Computed values

AlClI$_{3}$* on Al/Cu-terminated θ-CuAl$_{2}$(101)
functional: rev-vdW-DF2
remark: some starts fell apart, so it may be short-lived
q$_{Bader}$(ads): -0.60 e
work-function difference between the surface with and without the adsorbate, one adsorbate per 1.41 nm²: 0.44 eV
highest unscaled harmonic adsorbate frequency ω$_{max}$: 520 cm^-1

monoclinic HfO$_{2}$, S-Lu pair (SO–LuHf), charge +1, on the O site with 3 Hf at 2.04 to 2.14 Å, atom: Lu with 6 O at 2.09 to 2.28 Å and 1 S at 2.69 Å, part of the defect
functional: r2SCAN ΔSCF
remark: such values missed their lab check, which had only other elements
Lu 4d core-level shift with respect to Lu_Hf in the -1 charge state: 0.87 eV
initial-state term of ΔE$_{B}$(Lu 4d) (reference: Lu on the Hf site, defect charge -1): 0.99 eV
Lu 4d XPS shift due to final-state effects (referenced to lutetium substituting for hafnium in the -1 charge state): -0.12 eV

gas-phase dissociative ionization e⁻ + HfI(NMe2)2 → HfI(NMe2) + NMe2⁺ (rearranged) + 2 e⁻
functional: r2SCAN-D4//ωB97X-D3(BJ)
remark: not checked against measurements
thermodynamic threshold (T = 0 K): 10.01 eV

amorphous Ga-Zn oxide (Ga:Zn = 2:1), O atom (bonded to 2 Ga and 1 Zn; 3.16 Å from the defect) at interstitial H (charge -1; as a hydroxyl; nearest metals Ga at 2.5 Å, Zn at 2.5 Å, Zn at 2.5 Å, Ga at 3.0 Å and Ga at 3.0 Å)
functional: r2SCAN
remark: not checked against measurements; a learned potential made the glass; metals trap two of the electrons; includes a lasting rearrangement of the glass; without the cell's charged background, about 0.2 eV higher per unit of positive charge; with the core hole its sign may differ
O 1s XPS binding energy shift (initial-state approximation) referenced to the mean of all O sites in the defect-free film: 0.32 eV
initial-state O 1s core-level shift (CLS) from the same atom's binding energy in the pristine structure: -0.19 eV

pristine m-ZrO$_{2}$(001), ordered monolayer of the amine C4H11N (R-NH2 → RNH2*, R = butyl), 2.48 molecules per square nanometre, with 2 in the computational cell
functional: r2SCAN+rVV10 on rev-vdW-DF2 geometries
remark: not checked against measurements; the surface may rebuild to a lower form; includes a rearrangement of the surface
SAM formation energy per molecule vs the unfunctionalized surface and gas-phase precursor (negative if exothermic): -2.01 eV

In (I4/mmm, no. 139), body-centred tetragonal structure, in shear on (011) along [1$\bar{1}$1], other stresses relaxed
functional: r2SCAN
remark: not checked against measurements; in r2SCAN the structure is unstable, or nearly so, even before it's strained; so low a stress is rough, and there may be a later peak; the functionals may not fail in the same way; earlier instabilities weren't tested
γ$_{eng}$ at τ$_{peak}$: 7.0 %

In-Ga-Zn oxide (amorphous, 3:2:1 metal atomic ratio), O atom (bonded to 2 In and 1 Ga; 3.86 Å from the defect) at interstitial H (charge -1; as H on metal; nearest metals Zn at 1.7 Å, In at 2.0 Å, Ga at 3.0 Å, In at 3.3 Å and Zn at 3.4 Å)
functional: r2SCAN
remark: not checked against measurements; a learned potential made the glass; usually not the lowest form at this charge; includes a lasting rearrangement of the glass; without the cell's charged background, about 0.2 eV higher per unit of positive charge; with the core hole its sign may differ
O 1s XPS binding energy shift (initial-state approximation) referenced to the mean of all O sites in the defect-free film: -0.23 eV
initial-state O 1s core-level shift (CLS) from the same atom's binding energy in the pristine structure: 0.36 eV

alpha-Al2O3 (R-3c), V on Al's site, charge +2
functional: r2SCAN + T-matrix
remark: not checked against measurements; the defect's scattering is probably a little low; a charged defect's resonance can depend on the cell's size
frequency of the lowest phonon-scattering resonance, sharp or broad, determined from scattering phase shifts: 6.1 THz